First-principles data

Calculations on the reaction O-H* + ZnEt2 → O-ZnEt* + C2H6 (ZnEt2 = diethylzinc) at a full inhibitor layer of butanethiol (bound by BuSH + OH* → C4H9S* + H2O; 3.3 per nm²), less one molecule per cell, on a-HfO2 with an OH site density of 6.7 sites/nm² (cell footprint 1.19 nm²) with r2SCAN+rVV10 (remark: one patch of a glass that a learned potential made) yield a Bader charge on the reacting O atom in the transition state of -1.32 e, a Bader charge on the reacting H atom in the transition state of 0.43 e, a Bader charge on the reacting Zn atom in the transition state of 0.98 e and a Bader charge on the reacting C atom in the transition state of -0.38 e.